Relaxed structures from a DFT study of Fe on Al's site at the perfect basal screw dislocation in AlN (P63mc)

They can include metastable forms and reference structures, such as a clean host or a free molecule. Learned potentials proposed many of the starting structures, and made any amorphous part.

The defect in the perfect supercell (Al287FeN288, charge -1, net moment 4 μB), relaxed in r2SCAN:
576
Lattice="16.144 -14.9349 0 16.144 14.9349 0 0 0 12.4276" pbc="T T T"
N 17.954 -12.892 0
Al 14.355 -12.461 0
N 14.346 -10.556 0
N 19.757 -10.533 0
Al 12.555 -9.973 0
Al 17.939 -10.007 0
N 12.551 -8.071 0
N 17.939 -8.083 0
N 23.324 -8.07 0
Al 8.964 -7.483 0
Al 14.347 -7.486 0
Al 19.73 -7.496 0
N 8.965 -5.584 0
N 14.346 -5.584 0
N 19.732 -5.589 0
N 25.116 -5.584 0
Al 7.17 -4.991 0
Al 12.553 -4.997 0
Al 17.938 -5.004 0
Al 23.323 -4.996 0
N 7.173 -3.093 0
N 12.555 -3.096 0
N 17.938 -3.101 0
N 23.32 -3.096 0
N 28.697 -3.095 0
Al 3.593 -2.487 0
Al 8.965 -2.503 0
Al 14.349 -2.511 0
Al 19.731 -2.512 0
Al 25.114 -2.506 0
N 3.724 -0.63 0.001
N 8.974 -0.604 0
N 14.351 -0.611 0
N 19.73 -0.611 0
N 25.109 -0.606 0
N 30.483 -0.604 0
Fe 1.808 -0.023 -0.001
Al 7.174 -0.016 0
Al 12.557 -0.02 0
Al 17.937 -0.023 0
Al 23.317 -0.019 0
Al 28.7 -0.014 0
N 7.182 1.887 0
N 12.559 1.88 0
N 17.937 1.877 0
N 23.316 1.881 0
N 28.696 1.888 0
Al 3.594 2.491 0
Al 8.971 2.473 0
Al 14.352 2.469 0
Al 19.731 2.468 0
Al 25.11 2.472 0
N 8.975 4.374 0
N 14.352 4.367 0
N 19.731 4.366 0
N 25.109 4.372 0
Al 7.179 4.963 0
Al 12.559 4.959 0
Al 17.938 4.958 0
Al 23.316 4.96 0
N 12.558 6.857 0
N 17.937 6.853 0
N 23.316 6.859 0
Al 14.352 7.447 0
Al 8.973 7.451 0
Al 19.729 7.45 0
N 14.349 9.34 0
N 19.731 9.345 0
Al 12.56 9.942 0
Al 17.938 9.95 0
N 17.938 11.842 0
Al 14.354 12.432 0
Al 17.05 -12.459 1.547
N 15.242 -13.042 1.555
N 11.654 -10.56 1.553
N 17.03 -10.541 1.569
Al 15.244 -9.972 1.556
Al 20.636 -9.968 1.555
N 9.861 -8.073 1.553
N 15.241 -8.068 1.554
N 20.635 -8.066 1.558
Al 11.655 -7.484 1.553
Al 17.042 -7.497 1.551
Al 22.426 -7.483 1.554
N 6.278 -5.588 1.553
N 11.656 -5.584 1.554
N 17.04 -5.589 1.553
N 22.426 -5.583 1.553
Al 9.861 -4.994 1.553
Al 15.246 -5.001 1.553
Al 20.629 -5.001 1.552
Al 26.014 -4.994 1.553
N 4.487 -3.105 1.56
N 9.864 -3.095 1.553
N 15.246 -3.099 1.553
N 20.629 -3.099 1.553
N 26.009 -3.095 1.554
Al 6.273 -2.497 1.555
Al 11.657 -2.507 1.553
Al 17.04 -2.513 1.553
Al 22.423 -2.509 1.553
Al 27.805 -2.503 1.553
N 6.303 -0.601 1.567
N 11.662 -0.607 1.554
N 17.041 -0.612 1.553
N 22.42 -0.609 1.553
N 27.795 -0.603 1.554
Al 4.497 -0.01 1.554
Al 9.866 -0.017 1.554
Al 15.247 -0.022 1.553
Al 20.627 -0.022 1.553
Al 26.007 -0.016 1.553
Al 31.386 -0.014 1.562
N 4.498 1.896 1.558
N 9.87 1.884 1.554
N 15.248 1.878 1.553
N 20.627 1.878 1.553
N 26.005 1.884 1.553
Al 6.283 2.476 1.555
Al 11.662 2.471 1.554
Al 17.041 2.467 1.553
Al 22.42 2.47 1.553
Al 27.802 2.474 1.553
N 6.289 4.379 1.556
N 11.664 4.37 1.554
N 17.042 4.365 1.553
N 22.42 4.369 1.553
Al 9.87 4.962 1.553
Al 15.249 4.958 1.554
Al 20.626 4.959 1.553
Al 26.006 4.962 1.553
N 9.87 6.862 1.554
N 15.248 6.855 1.554
N 20.627 6.856 1.553
Al 11.664 7.451 1.553
Al 17.042 7.45 1.552
Al 22.419 7.451 1.553
N 11.662 9.349 1.554
N 17.041 9.344 1.553
Al 15.246 9.938 1.552
Al 20.625 9.941 1.554
N 15.236 11.824 1.553
Al 17.035 12.438 1.561
N 0.82 -0.649 1.659
N 17.939 -13.044 3.112
Al 14.35 -12.462 3.105
N 14.343 -10.558 3.11
N 19.734 -10.555 3.107
Al 12.553 -9.973 3.108
Al 17.937 -9.971 3.109
N 12.551 -8.072 3.107
N 17.94 -8.067 3.111
N 23.325 -8.071 3.108
Al 8.964 -7.483 3.107
Al 14.347 -7.486 3.107
Al 19.733 -7.485 3.108
N 8.966 -5.584 3.107
N 14.347 -5.584 3.108
N 19.733 -5.583 3.108
N 25.116 -5.583 3.107
Al 7.171 -4.992 3.106
Al 12.553 -4.997 3.107
Al 17.937 -5.002 3.106
Al 23.322 -4.996 3.107
N 7.176 -3.095 3.108
N 12.555 -3.096 3.107
N 17.937 -3.099 3.106
N 23.32 -3.095 3.107
N 28.697 -3.096 3.108
Al 3.584 -2.501 3.104
Al 8.967 -2.504 3.108
Al 14.349 -2.51 3.106
Al 19.731 -2.512 3.106
Al 25.114 -2.506 3.107
N 3.59 -0.602 3.109
N 8.978 -0.605 3.111
N 14.351 -0.61 3.107
N 19.73 -0.611 3.107
N 25.109 -0.606 3.107
N 30.467 -0.602 3.118
Al 1.782 -0.016 3.1
Al 7.183 -0.012 3.112
Al 12.557 -0.019 3.107
Al 17.937 -0.023 3.106
Al 23.317 -0.019 3.107
Al 28.691 -0.013 3.11
N 7.184 1.889 3.111
N 12.559 1.881 3.107
N 17.937 1.877 3.107
N 23.316 1.881 3.107
N 28.693 1.889 3.108
Al 3.586 2.474 3.102
Al 8.973 2.474 3.108
Al 14.352 2.469 3.107
Al 19.731 2.468 3.107
Al 25.11 2.473 3.107
N 8.976 4.375 3.108
N 14.353 4.368 3.107
N 19.731 4.367 3.107
N 25.109 4.372 3.107
Al 7.181 4.963 3.108
Al 12.56 4.96 3.107
Al 17.937 4.958 3.107
Al 23.316 4.961 3.107
N 12.559 6.859 3.107
N 17.937 6.855 3.107
N 23.315 6.859 3.107
Al 14.353 7.45 3.108
Al 19.73 7.448 3.107
Al 8.973 7.452 3.107
N 14.351 9.345 3.109
N 19.732 9.342 3.108
Al 12.56 9.942 3.107
Al 17.939 9.939 3.107
N 17.942 11.826 3.113
Al 14.352 12.437 3.103
N 15.245 -13.048 4.66
Al 17.042 -12.462 4.658
N 11.653 -10.56 4.661
N 17.039 -10.557 4.663
Al 15.246 -9.975 4.66
Al 20.63 -9.973 4.66
N 9.861 -8.073 4.66
N 15.245 -8.071 4.66
N 20.632 -8.07 4.661
Al 11.656 -7.485 4.66
Al 17.04 -7.486 4.66
Al 22.425 -7.485 4.66
N 6.276 -5.585 4.66
N 11.656 -5.584 4.66
N 17.039 -5.584 4.661
N 22.424 -5.583 4.66
Al 9.862 -4.994 4.66
Al 15.245 -4.998 4.66
Al 20.63 -4.997 4.66
Al 26.014 -4.994 4.66
N 4.485 -3.094 4.662
N 9.866 -3.095 4.661
N 15.246 -3.097 4.66
N 20.629 -3.097 4.66
N 26.009 -3.095 4.661
Al 6.275 -2.502 4.66
Al 11.658 -2.507 4.66
Al 17.041 -2.511 4.66
Al 22.423 -2.508 4.66
Al 27.805 -2.503 4.66
N 0.898 -0.601 4.676
N 6.282 -0.602 4.662
N 11.663 -0.607 4.661
N 17.041 -0.611 4.66
N 22.42 -0.608 4.66
N 27.793 -0.604 4.664
Al 4.482 -0.013 4.657
Al 9.87 -0.016 4.662
Al 15.248 -0.022 4.66
Al 20.627 -0.021 4.66
Al 26.005 -0.016 4.662
Al 31.393 -0.017 4.657
N 4.488 1.889 4.66
N 9.871 1.884 4.662
N 15.249 1.878 4.66
N 20.626 1.879 4.66
N 26.004 1.885 4.661
Al 6.279 2.475 4.66
Al 11.663 2.472 4.661
Al 17.041 2.468 4.66
Al 22.42 2.47 4.66
Al 27.801 2.474 4.661
N 6.283 4.377 4.661
N 11.664 4.371 4.661
N 17.042 4.366 4.66
N 22.419 4.369 4.66
Al 9.871 4.963 4.661
Al 15.249 4.959 4.66
Al 20.626 4.959 4.66
Al 26.006 4.962 4.66
N 9.871 6.862 4.661
N 15.248 6.856 4.661
N 20.627 6.856 4.661
Al 17.041 7.45 4.661
Al 11.664 7.452 4.66
Al 22.418 7.452 4.66
N 17.041 9.345 4.662
N 11.662 9.351 4.661
Al 15.25 9.944 4.659
Al 20.625 9.944 4.659
N 15.247 11.842 4.659
Al 17.045 12.438 4.657
N 17.94 -13.043 6.214
Al 14.35 -12.463 6.214
N 14.346 -10.56 6.214
N 19.734 -10.557 6.214
Al 12.554 -9.974 6.214
Al 17.937 -9.974 6.214
N 12.553 -8.072 6.214
N 17.939 -8.071 6.214
N 23.324 -8.071 6.214
Al 8.964 -7.483 6.214
Al 14.348 -7.486 6.214
Al 19.733 -7.486 6.214
N 8.966 -5.584 6.214
N 14.347 -5.585 6.214
N 19.732 -5.584 6.214
N 25.115 -5.584 6.214
Al 7.171 -4.992 6.214
Al 12.554 -4.997 6.214
Al 17.938 -4.999 6.214
Al 23.322 -4.996 6.214
N 7.175 -3.094 6.214
N 12.556 -3.097 6.214
N 17.938 -3.098 6.214
N 23.319 -3.096 6.214
N 28.701 -3.093 6.214
Al 3.585 -2.501 6.214
Al 8.967 -2.504 6.214
Al 14.35 -2.509 6.214
Al 19.732 -2.51 6.214
Al 25.113 -2.506 6.214
N 3.592 -0.601 6.214
N 8.972 -0.604 6.214
N 14.352 -0.609 6.214
N 19.731 -0.61 6.214
N 25.106 -0.606 6.214
N 30.49 -0.602 6.214
Al 1.795 -0.011 6.214
Al 7.175 -0.014 6.214
Al 12.559 -0.019 6.214
Al 17.937 -0.022 6.214
Al 23.316 -0.018 6.214
Al 28.7 -0.015 6.214
N 7.179 1.887 6.214
N 12.56 1.881 6.214
N 17.937 1.877 6.214
N 23.315 1.881 6.214
N 28.696 1.886 6.214
Al 3.588 2.475 6.214
Al 8.971 2.474 6.214
Al 14.353 2.469 6.214
Al 19.73 2.468 6.214
Al 25.109 2.473 6.214
N 8.974 4.374 6.214
N 14.353 4.368 6.214
N 19.731 4.366 6.214
N 25.108 4.373 6.214
Al 7.178 4.963 6.214
Al 12.561 4.961 6.214
Al 17.938 4.958 6.214
Al 23.315 4.961 6.214
N 12.56 6.86 6.214
N 17.938 6.855 6.214
N 23.315 6.86 6.214
Al 8.973 7.452 6.214
Al 14.354 7.452 6.214
Al 19.73 7.451 6.214
N 19.731 9.348 6.214
N 14.352 9.35 6.214
Al 12.56 9.943 6.214
Al 17.937 9.944 6.214
N 17.938 11.839 6.214
Al 14.354 12.435 6.214
N 15.245 -13.047 7.767
Al 17.042 -12.462 7.769
N 11.653 -10.56 7.766
N 17.039 -10.557 7.764
Al 15.246 -9.975 7.767
Al 20.63 -9.973 7.768
N 9.861 -8.073 7.767
N 15.245 -8.071 7.767
N 20.632 -8.07 7.766
Al 11.656 -7.485 7.767
Al 17.04 -7.486 7.767
Al 22.425 -7.485 7.767
N 6.276 -5.585 7.767
N 11.656 -5.584 7.767
N 17.039 -5.584 7.766
N 22.424 -5.583 7.767
Al 9.862 -4.994 7.767
Al 15.245 -4.998 7.767
Al 20.63 -4.997 7.767
Al 26.014 -4.994 7.767
N 4.485 -3.094 7.767
N 9.866 -3.095 7.767
N 15.246 -3.098 7.767
N 20.629 -3.097 7.767
N 26.009 -3.095 7.767
Al 6.275 -2.502 7.768
Al 11.658 -2.507 7.767
Al 17.041 -2.512 7.768
Al 22.423 -2.508 7.767
Al 27.805 -2.503 7.767
N 0.898 -0.601 7.752
N 6.282 -0.602 7.766
N 11.663 -0.607 7.766
N 17.041 -0.611 7.767
N 22.42 -0.608 7.767
N 27.793 -0.604 7.764
Al 4.482 -0.013 7.77
Al 9.87 -0.016 7.765
Al 15.248 -0.022 7.768
Al 20.627 -0.021 7.768
Al 26.005 -0.016 7.766
Al 31.393 -0.017 7.771
N 4.488 1.889 7.767
N 9.871 1.884 7.766
N 15.249 1.878 7.767
N 20.626 1.879 7.767
N 26.004 1.885 7.766
Al 6.279 2.475 7.767
Al 11.663 2.472 7.767
Al 17.041 2.468 7.767
Al 22.42 2.47 7.767
Al 27.801 2.474 7.767
N 6.283 4.377 7.766
N 11.664 4.371 7.766
N 17.042 4.366 7.767
N 22.419 4.369 7.767
Al 9.871 4.963 7.766
Al 15.249 4.959 7.767
Al 20.626 4.959 7.767
Al 26.006 4.962 7.767
N 9.871 6.862 7.767
N 15.248 6.856 7.766
N 20.627 6.856 7.766
Al 17.041 7.45 7.767
Al 11.664 7.452 7.767
Al 22.418 7.452 7.767
N 17.041 9.345 7.766
N 11.662 9.351 7.767
Al 15.25 9.944 7.769
Al 20.625 9.944 7.768
N 15.247 11.842 7.769
Al 17.044 12.438 7.771
N 17.939 -13.044 9.316
Al 14.35 -12.462 9.322
N 14.343 -10.558 9.318
N 19.734 -10.555 9.32
Al 12.553 -9.973 9.32
Al 17.937 -9.971 9.319
N 12.551 -8.072 9.32
N 17.94 -8.067 9.317
N 23.325 -8.07 9.319
Al 8.964 -7.483 9.321
Al 14.347 -7.486 9.32
Al 19.733 -7.485 9.319
N 8.966 -5.584 9.32
N 14.347 -5.584 9.32
N 19.733 -5.583 9.319
N 25.116 -5.583 9.32
Al 7.171 -4.992 9.321
Al 12.553 -4.997 9.321
Al 17.937 -5.002 9.322
Al 23.322 -4.996 9.32
N 7.176 -3.095 9.319
N 12.555 -3.096 9.321
N 17.937 -3.099 9.321
N 23.32 -3.096 9.32
N 28.698 -3.096 9.32
Al 3.584 -2.501 9.325
Al 8.966 -2.504 9.32
Al 14.349 -2.51 9.321
Al 19.731 -2.512 9.321
Al 25.114 -2.506 9.32
N 3.589 -0.602 9.319
N 8.978 -0.605 9.316
N 14.351 -0.61 9.321
N 19.73 -0.611 9.321
N 25.109 -0.606 9.32
N 30.467 -0.602 9.31
Al 1.782 -0.016 9.327
Al 7.183 -0.012 9.316
Al 12.557 -0.019 9.32
Al 17.937 -0.023 9.321
Al 23.317 -0.019 9.321
Al 28.691 -0.013 9.317
N 7.184 1.889 9.317
N 12.559 1.881 9.32
N 17.937 1.877 9.321
N 23.316 1.881 9.32
N 28.693 1.889 9.319
Al 3.586 2.474 9.326
Al 8.973 2.474 9.319
Al 14.352 2.469 9.321
Al 19.731 2.468 9.321
Al 25.11 2.472 9.321
N 8.976 4.375 9.319
N 14.353 4.368 9.32
N 19.731 4.367 9.321
N 25.109 4.372 9.32
Al 7.181 4.963 9.319
Al 12.56 4.96 9.321
Al 17.937 4.958 9.321
Al 23.316 4.961 9.321
N 12.559 6.859 9.32
N 17.937 6.855 9.32
N 23.315 6.859 9.32
Al 14.353 7.449 9.32
Al 19.73 7.448 9.32
Al 8.973 7.452 9.32
N 14.351 9.345 9.319
N 19.732 9.342 9.319
Al 12.56 9.942 9.321
Al 17.939 9.939 9.32
N 17.942 11.826 9.315
Al 14.352 12.437 9.325
N 0.82 -0.648 10.768
N 15.242 -13.041 10.872
Al 17.05 -12.458 10.881
N 11.654 -10.56 10.874
N 17.03 -10.54 10.858
Al 15.244 -9.972 10.872
Al 20.636 -9.968 10.872
N 9.861 -8.073 10.874
N 15.241 -8.068 10.873
N 20.635 -8.066 10.87
Al 11.655 -7.484 10.874
Al 17.042 -7.497 10.877
Al 22.426 -7.483 10.873
N 6.277 -5.588 10.874
N 11.656 -5.584 10.874
N 17.04 -5.589 10.874
N 22.426 -5.583 10.874
Al 9.861 -4.994 10.874
Al 15.246 -5.002 10.874
Al 20.629 -5.001 10.875
Al 26.014 -4.994 10.874
N 4.487 -3.104 10.868
N 9.864 -3.095 10.874
N 15.246 -3.099 10.874
N 20.629 -3.099 10.874
N 26.009 -3.095 10.874
Al 6.273 -2.497 10.873
Al 11.657 -2.507 10.874
Al 17.04 -2.513 10.874
Al 22.422 -2.509 10.874
Al 27.805 -2.503 10.874
N 6.303 -0.601 10.86
N 11.662 -0.607 10.874
N 17.041 -0.612 10.874
N 22.42 -0.609 10.874
N 27.795 -0.603 10.874
Al 4.496 -0.01 10.875
Al 9.866 -0.017 10.874
Al 15.247 -0.022 10.874
Al 20.627 -0.022 10.874
Al 26.007 -0.016 10.874
Al 31.386 -0.013 10.866
N 4.498 1.896 10.87
N 9.87 1.884 10.873
N 15.248 1.878 10.874
N 20.627 1.878 10.874
N 26.005 1.884 10.874
Al 6.283 2.476 10.872
Al 11.662 2.471 10.874
Al 17.041 2.467 10.874
Al 22.42 2.47 10.874
Al 27.802 2.474 10.875
N 6.289 4.379 10.872
N 11.664 4.37 10.874
N 17.042 4.365 10.874
N 22.42 4.369 10.874
Al 9.87 4.962 10.874
Al 15.249 4.958 10.874
Al 20.626 4.959 10.874
Al 26.006 4.962 10.874
N 9.87 6.862 10.874
N 15.248 6.855 10.873
N 20.627 6.856 10.874
Al 17.042 7.45 10.875
Al 11.664 7.451 10.874
Al 22.419 7.451 10.874
N 11.662 9.349 10.874
N 17.041 9.344 10.874
Al 15.247 9.938 10.875
Al 20.625 9.941 10.874
N 15.236 11.824 10.875
Al 17.035 12.439 10.867
